DFT results

Within transition-state theory on r2SCAN+rVV10 (no better than guessing on published processes), the initial uptake of methylsilane with no inhibitor on clean p(2×2)-reconstructed Si(100) surface with asymmetric dimers compared with amorphous HfO2 bearing 6.7 OH groups per nm² (P_prec = 10 Pa) (remark: this method missed its lab check on sticking probabilities; first steps on ideal surfaces, not a film's selectivity; one patch of a glass that a learned potential made; the limits are for a further step that takes 1 s or no time; this approach missed its lab check on selectivity; uptake on bare Si may be too low) is found to have a lower bound of the common logarithm of the bare Si to HfO2 uptake-rate ratio at T = 600 °C of 1.8 and an upper bound on log10 of the ratio of the uptake rate on bare Si to that on HfO2 at 600 °C of 2.9.